crystal  system  functional  remark  Bader charge of the reacting W atom at the transition state [e]  Bader charge of the reacting C atom at the transition state [e]  Bader charge of the reacting H atom at the transition state [e]
clean (110) surface of tungsten  reaction Hf(MeCp)2Me(OMe) → C14H19HfO* + H* (by C-H scission; Hf(MeCp)2Me(OMe) = methoxo(methyl)bis(methylcyclopentadienyl)hafnium) at a full inhibitor layer of pyridine (bound by pyridine → C5H4N* + ½ H2; 4.7 per nm²), 1.48 nm² of surface per supercell  r2SCAN+rVV10  the inhibitors move aside, over an unknown barrier  0.09  -0.08  -0.24